First-principles data

crystal, system, method, remark, result
CH2F2 adsorbed on α-cristobalite SiO2(101) with 4.9 × 10¹⁴ single silanols per cm², "undissociated, 0.61 molecules/nm²", rev-vdW-DF2//r2SCAN+rVV10, the same calculation in r2SCAN+rVV10 missed its lab check, ΔE_ads (negative means binding) -0.30 eV
amorphous InGaZnO4 surface with an OH density of 6.9 nm⁻², "reaction O-H* + O-ZrCl3* → (O)2ZrCl2* + HCl (later ligand exchange; following O-H* + ZrCl4 → O-ZrCl3* + HCl; the grafted Zr is bonded to one O and one OH of the surface), 1.16 nm² surface cell", r2SCAN+rVV10, one patch of a glass that a learned potential made, "ZPE contribution to the reaction energy, taken to the separated products -0.15 eV"